First-principles data

According to LAK on r²SCAN geometries, an O atom (bonded to 3 Ga at 1.89 to 1.90 Å) in a-InGaZnO (In:Ga:Zn = 1:4:1) (defect-free, melt-quenched sample 5) (remark: such values missed their lab check; a learned potential made the glass) has a quadrupole coupling C_Q of ¹⁷O of 5.66 MHz.

At the ωB97M-V//ωB97X-D3(BJ) level, the vapor-phase conversion of SiH2I2 and AlI3 into SiHI3 and AlHI2 by exchange of ligands (remark: not checked against measurements) shows an activation enthalpy at 298 K (from separated reactants, singlet path) of 70.5 kJ/mol.

According to RPBE, a dangling bond on a Ga atom back-bonded to two As and one O, near the interface between Al2O3 and GaAs(001) terminated by Ga (0.5 Å into the GaAs from interface 2, the lower cation-terminated (001) face of GaAs against Al2O3, total charge 0, reaction: Ga• + H2 → Ga-H + H) (remark: one path at one site in one model; not checked against measurements) has a reaction energy from separated reactants to separated products of 1.63 eV.

According to HSE06 on r²SCAN geometries, AlP (F-43m) with Be on 3.12% of the Al sites (7.6×10²⁰ cm⁻³) (periodic array of neutral dopants, at the undoped r2SCAN lattice, no spin-orbit coupling) (remark: this method missed its lab check) has a computed change in the band gap (undoped host with as many holes in jellium) of 0.005 eV, an optical effective mass (undoped host with as many holes in jellium) of 0.613 m_e and a unscreened plasma energy (undoped host with as many holes in jellium) of 1.31 eV.

According to DD-PBE0 on HSE06 geometries, Cl on O's site next to Si on Al's site in α-Al2O3 (R-3c) (charge -1, spin 1/2, about C1 symmetry, nucleus: O with 1 Si at 1.87 Å and 3 Al at 1.88 to 1.95 Å, 1.87 Å from the atom with the most spin) has an isotropic ¹⁷O hyperfine coupling a of -25.3 MHz, an axial ¹⁷O hyperfine coupling b (A∥ = a + 2b) of -6.46 MHz, a quadrupole coupling eQVzz/h of ¹⁷O of -1.86 MHz and a net spin on the atom (in its Voronoi cell) of 0.045 electrons.

At the LC-ωPBE-D3(BJ)/SMD//B3LYP-D4 level, the aqueous cleavage of the Si-O bond of Si-OH at a corner of the cage Si4O6, whose other corners bear H (a cluster model of SiO2) by water (3 further explicit waters, in pure water, associative path) (remark: this method missed its lab check; in ωB97M-V/SMD it lies below a neighboring minimum, so is no barrier from that side) shows a Gibbs energy of the second transition state relative to the separated reactants (H transfer, 25 °C) of 36.9 kJ/mol and a Gibbs energy of the third transition state relative to the separated reactants (H transfer, 25 °C) of 37.8 kJ/mol.

According to HSE06, a technetium substitutional on indium (Tc_In) in bixbyite In2O3 (charge +3, spin 1/2, on the In site with 6 O at a mean 2.19 Å, about C2 symmetry, nucleus: In with 6 O at 2.10 to 2.39 Å, 3.92 Å from the atom with the most spin, mean of 2 alike) (remark: the isotropic part lacks core polarization) has an isotropic ¹¹⁵In hyperfine coupling a of 10.9 MHz and an axial ¹¹⁵In hyperfine coupling b (A∥ = a + 2b) of 0.67 MHz.

At the optB88-vdW//rev-vdW-DF2 level, CH3OH adsorbed on Ru(10-15) precovered with p-cymene at 0.6 molecules per nm² (1.69 nm² cell, cymene: p-cymene) (remark: the same calculation in rev-vdW-DF2 missed its lab check on clean surfaces; the search may have missed a lower arrangement of the layer; the clean surface's cell may differ in width) shows a change in adsorption energy from the clean surface (positive if weaker) of 0.05 eV.

At the r2SCAN level, In-on-Hf substitutional defect near the amorphous HfO2/amorphous In2O3 heterointerface (6-coordinated site (all O) in amorphous HfO2, 1.3 Å away from interface 1) (remark: one site in one model; a metastable level in HSE06; involves a charge at which the stack's own anions bond to each other; not converged with the cell's size; the same calculation in HSE06 missed its lab check) shows a transition level above valence band of amorphous In2O3 (+1/0) of 1.00 eV.

According to rev-vdW-DF2//r²SCAN+rVV10, a neutral Al atom on Ge's site in H/Ge(001)-(2×1) (1.28 nm² simulation cell) (remark: r2SCAN+rVV10 missed its lab check) has a segregation energy from the ninth atomic layer to the sixth atomic layer (negative if favourable) of 0.01 eV and a segregation energy from the ninth atomic layer to the top atomic layer, with that site's H gone to the gas as ½ H2 (negative if favourable) of 0.43 eV.

At the r2SCAN level, 1L CuLaP2Se6 (CuInP2S6 prototype) (with no polar displacement, on the polar form's lattice) (remark: not checked against measurements) shows an energy relative to the polar form of 165.62 meV per 10-atom cell.

According to r²SCAN+rVV10, the reaction CoCp(CO)2 → Co(C5H5)(CO)* + CO* (dissociative adsorption) on bare Au(111) (1.16 nm² cell) has a zero-point correction to the activation barrier (from the adsorbed state) of -0.05 eV, a zero-point correction to the transition-state energy (relative to the separated reactants) of -0.07 eV, a zero-point correction to the adsorption energy before reaction of -0.01 eV and a zero-point correction to the reaction energy (from the separated reactants to the product) of -0.06 eV.

According to r²SCAN on HSE06 geometries, the boron-magnesium pair (B_C–Mg_C) in cubic diamond (C) (charge 0, spin 1/2, about Cs symmetry, nucleus: Mg with 11 C at 1.87 to 2.59 Å and 1 B at 1.88 Å, part of the defect, 1.92 Å from the atom with the most spin) has a quadrupole coupling eQVzz/h of ²⁵Mg of -25.4 MHz and a net spin on the atom (in its Voronoi cell) of 0.057 electrons.

According to binary-encounter-Bethe (BEB) theory on G0W0 levels//ωB97X-D3(BJ), gaseous InH2(OMe) (name: dihydrido(methoxo)indium) (remark: not checked against measurements) has a total electron-impact ionization cross section at 10 eV of 0.0125 Å², a total electron-impact ionization cross section at 12 eV of 0.482 Å², a total electron-impact ionization cross section at 15 eV of 1.54 Å², a total electron-impact ionization cross section at 20 eV of 3.71 Å², a total electron-impact ionization cross section at 30 eV of 6.73 Å² and a total electron-impact ionization cross section at 50 eV of 9.46 Å².

At the r2SCAN level, silver hopping between interstitial positions in IrO2 (P42/mnm, tetragonal) (remark: a structure wasn't relaxed in its final electronic state) shows a Bader charge of Ag (at the transition state) of 0.72 e, a magnetic moment of Ag (at the transition state) of 0 μB, a relaxation volume (at the transition state) of 12.8 Å³, a shortest Ag-O distance (at the transition state) of 2.09 Å and a shortest Ag-Ir distance (at the transition state) of 2.45 Å.

At the LDA level, tetragonal (P42/nmc) Hf0.25Zr0.75O2 with Mg on 6.25% of the cation sites and compensating vacancies on 3.12% of the O sites (stress-free, one quasi-random Zr23Hf7Mg2O62 cell) (remark: not checked against measurements) shows a shortest edge of the pseudocubic cell of 5.023 Å, a middle edge of the pseudocubic cell of 5.028 Å and a longest edge of the pseudocubic cell of 5.086 Å.

According to rev-vdW-DF2//r²SCAN+rVV10, the etch reaction InF3(s) + CH3CN(g) → InF3(CH3CN)(g) of InF3 bulk phase (R-3c) (remark: only r2SCAN+rVV10 has a lab check's verdict) has an overall reaction energy per atom removed of 1.90 eV.

At the optB88-vdW//rev-vdW-DF2 level, the elementary step CH3CH(CH3)OH(ad) → CH3C(CH3)OH(ad) + H(ad) on acac-modified Rh(111) (ligand density 1.9 nm⁻²) (1.57 nm² cell, acac: acetylacetonate) (remark: the same calculation in rev-vdW-DF2 missed its lab check on clean surfaces' barriers; the barrier may be too high, as the path starts above the reactants' lowest state) shows an activation barrier from the adsorbed reactant of 1.29 eV.

According to RPBE//r²SCAN+rVV10, the reaction Ga(NMe2)* + 2 F* → GaF2(NMe2)(g) at the added Ga atom (originally bonded to 6 F) on GaF3(01-12) with a single GaF3 unit added (in-plane supercell area: 2.01 nm2) (remark: not checked against measurements; a state may be metastable) has a desorption energy of the etch product of 1.03 eV.

According to r²SCAN+rVV10 with HSE06 band edges, palladium in an interstitial position (Pd_i) in cristobalite-like GeSe2 (I-42d, tetragonal) (optimal growth conditions for doping, Pd at -0.64 eV on a chemical-potential scale where the pure element is 0) (remark: a lower state may be missing; not checked against measurements) has a formation energy with Fermi level at valence band top (charge +2) of 0.12 eV, a formation energy with Fermi level at valence band top (charge +1) of 0.22 eV and a formation energy with Fermi level at valence band top (charge 0) of 1.19 eV.

At the HSE06 level, w-ZnO with 12.5% Ga and 6.25% compensating vacancies on the cation sublattice (fully relaxed, single Zn39Ga6O48 SQS) (remark: the same calculation in r2SCAN+rVV10 missed its lab check) shows an optical permittivity perpendicular to c of 3.57 and an optical permittivity along c of 3.62.

According to PBEsol ΔSCF on r²SCAN+rVV10 geometries, a Cl atom (bonded to H, and to Al of the surface; donating an H bond to F) of intact adsorbed HCl on AlN(0001), with three F for every four top Al atoms (coverage 1.00 per nm²) (remark: not checked against measurements; the slab has an unscreened polarization field; at best metastable, as a reacted form is lower; a bond of the surface opens) has a core-level Cl 2p3/2 binding-energy shift (relative to Cl bonded to H in gaseous HCl) of -0.80 eV.

According to r2SCAN, one additional O atom incorporated in an amorphous Ni55W45 matrix (mean over sampled cells, zero-point vibrations neglected) (remark: not checked against measurements; the glass itself settled at a site, which makes this unsure; a cell of the glass isn't fully settled; a most stable site has a host atom moved to another place, and a lower one may have been missed; a learned potential made the glass) has a solution energy at the most stable site (per atom, from triplet O2 gas) of -2.38 eV.

According to r2SCAN, S on O's site next to Sr on Hf's site in monoclinic HfO2 (P21/c) (charge -2, on the O site with 3 Hf at 2.04 to 2.14 Å, atom: Sr with 6 O at 2.28 to 2.51 Å and 1 S at 2.77 Å, part of the defect) has a Bader charge of Sr (ground state) of 1.56 e.

At the LAK on r²SCAN geometries level, an O atom (bonded to 2 Ga and 1 Zn at 1.82 to 1.88 Å) in non-crystalline Ga-Zn oxide of metal composition Ga:Zn = 2:1 (defect-free, melt-quenched sample 7) (remark: such values missed their lab check; a learned potential made the glass) shows a quadrupole coupling C_Q of ¹⁷O of 4.34 MHz.

According to DLPNO-CCSD(T)/CBS//B3LYP-D4 plus ωB97M-V/SMD solvation, the SiH3-SiH3/HF2⁻ etch reaction (silicon cluster model, Si-Si bond breaking, aqueous) (microsolvated with 1 extra H2O, 1 mol·L⁻¹ etchant, associative (via adduct)) (remark: this method missed its lab check; with so few waters the barrier may be far off) has a Gibbs energy barrier at 25 °C (largest rise from the reactants or any minimum reached first) of 106.2 kJ/mol and a log10 of the Eyring rate per bond in s⁻¹ (25 °C, 1 mol/L of etchant) of -5.8.

At the rev-vdW-DF2 level, the reaction Hf(NH)Cl2* → HfNCl2* + H* on Hf/N-terminated HfN(100) (remark: this method missed its lab check; the barrier may be too low, as DFT didn't follow the whole path) shows an activation barrier from the adsorbed reactant of 0.98 eV.

According to RPBE//r²SCAN+rVV10, the reaction O(surface) + H2S(g) → S(surface) + H2O(g) on initially bare α-MoO3(010), after replacing 3.1 O per nm² by S (in-plane supercell area: 1.29 nm2) (remark: not checked against measurements; the slab may be too thin) has a mean reaction energy (from zero up to this coverage) of 0.06 eV and a mean reaction energy (from 1.5 per nm² up to this coverage) of 0.07 eV.

At the r²SCAN+rVV10 level, antipolar orthorhombic HfO2 (space group Pbca) in which yttrium substitutes for 6.25% of the cations and hydrogen for 3.12% of the anions (fully relaxed, single Hf30Y2O62H2 SQS) shows an effective coordination number of Y of 6.9, a mean bond length of Y of 2.250 Å, an effective coordination number of Hf of 6.8, a mean bond length of Hf of 2.132 Å, an effective coordination number of O of 3.4 and a mean bond length of O of 2.135 Å.

According to RPBE on r²SCAN geometries, bismuth diffusion via vacancies in Ti3SiC2 (P63/mmc, hexagonal) (substitutional on the Si site, paired with V_Si) (remark: the same calculation in r2SCAN missed its lab check) has an activation energy of diffusion at a fixed vacancy concentration of 0.62 eV.

At the RPBE level, diffusion of the interstitial N along the coincidence interface of Al3Sc(111) with O-terminated α-quartz SiO2(0001) (matched at 3:4 surface cells, rotated by 30°, SiO2 strained by 1.7% and 1.7%) (remark: the same calculation in r2SCAN missed its lab check; an idealized interface; a lower structure may exist) shows a segregation energy from the same defect in bulk Al3Sc (negative if bound) of -1.69 eV.

According to PBEsol ΔSCF on r²SCAN geometries, Ti on In's site in zinc-blende InP (F-43m) (charge +1, atom: P with 1 Ti at 2.40 Å and 3 In at 2.61 Å, 2.4 Å from the defect) (remark: such values missed their lab check, which had only other elements; one k-point can split like atoms by about 0.3 eV) has a core-level P 2p binding-energy shift (relative to the perfect crystal) of 0.19 eV.